{"formula": "Rb2TeCl4I2", "sg": "I4/m", "xc": "GGA-PBEsol", "reciprocal of the direction-averaged inverse hole effective mass [m_e]": 1.352, "G_H [GPa]": 4.25, "isotropic Young's modulus in the Voigt–Reuss–Hill (VRH) scheme [GPa]": 10.98, "elastic stiffness c11 [GPa]": 14.70, "elastic stiffness c12 [GPa]": 3.69}
{"formula": "Ni3Pt4Sn", "sg": "I4/mmm", "case": "ISPIN = 1", "xc": "GGA-PBEsol", "volume [Å3/atom]": 13.8}
{"formula": "HfO8Zr3", "sg": "I-42m", "case": "+0.75% isotropic strain within the (100) plane", "xc": "HSE", "remark": "doubtful: the differences between the cells may be largely numerical noise or rounding", "optical absorption threshold at 10 per micron [eV]": 5.927, "absorption index k at 193 nm": 0.443}
{"formula": "AgCrSc2", "sg": "P4/mmm", "xc": "SevenNet-0 (machine-learned potential)", "formation energy per atom [eV/atom]": -0.12}
{"formula": "copper tantalum selenide", "sg": "I-42m", "xc": "r²SCAN", "formation energy per atom [eV/atom]": -0.45}
{"formula": "Cd2Se3Te2Zn3", "sg": "R3m", "xc": "SevenNet-0 (machine-learned potential)", "lowest zone-centre optic mode frequency (negative when imaginary) [1/cm]": 25.63}
{"formula": "Ag3Pt5", "sg": "Amm2", "case": "-0.5% isotropic strain within the (001) plane", "xc": "EAM (force field)", "volume [Å3/atom]": 15.2}
{"formula": "As4Cl4S2SeTe", "sg": "Cm", "xc": "rev-vdW-DF2", "remark": "doubtful: it relaxed to a cell whose proportions differ from the given one's by over 8%", "effective mass of electrons [m_e]": 0.58}
{"formula": "Ga2In4SSe5", "sg": "P3m1", "xc": "HSE06+D3", "volume [Å3/atom]": 27.7}
{"formula": "Hg3MgSe3Te", "sg": "Amm2", "xc": "GGA-PBEsol", "volume [Å3/atom]": 29.7}
{"formula": "MnSe", "sg": "P63/mmc", "xc": "GGA-PBEsol", "remark": "not the ground state", "K_0 [GPa]": 48}
{"formula": "tungsten", "xc": "GGA-PBEsol", "electronic density of states near the Fermi level (within about 0.2 eV) [states/eV per atom]": 0.463, "Fermi-surface average of v_F [10⁵ m/s]": 8.083, "G_H [GPa]": 156.9, "isotropic Young's modulus in the Voigt–Reuss–Hill (VRH) scheme [GPa]": 405.0, "elastic stiffness c11 [GPa]": 547.4, "elastic stiffness c12 [GPa]": 210.3, "lab value": "shear modulus = 150 GPa (approximate), Young's modulus = 411 GPa (fiber), C11 = 501 GPa (cubic, single crystal, 293 K), C12 = 205 GPa (single crystal, 293 K)"}
{"formula": "Au3Mn2", "sg": "I4/mmm", "case": "+2% isotropic strain within the (001) plane", "xc": "LDA", "calculated band gap E_g [eV]": 0.00}
{"formula": "AuNiRh4Zn6", "sg": "I4/mmm", "xc": "MACE-MPA-0 (machine-learned potential)", "remark": "without LO-TO splitting", "ω_max(Γ) [1/cm]": 220}
{"formula": "Al2Fe4Mn", "sg": "R-3m", "case": "at 2 GPa", "xc": "GGA-PBEsol", "unit-cell edge length a [Å]": 4.028, "c [Å]": 17.21, "density ρ [g/cm³]": 6.843, "average nearest-neighbor distance ⟨d_NN⟩ [Å]": 2.401, "Mn-site bond length averaged over the 8 nearest neighbours [Å]": 2.467}
{"formula": "Pt2S2SeTe", "sg": "P1", "case": "ordered Cm structure with 46% unlike-atom pairs", "xc": "r2SCAN+rVV10", "electronic density of states near the Fermi level (within about 0.4 eV) [states/eV per atom]": 0.255}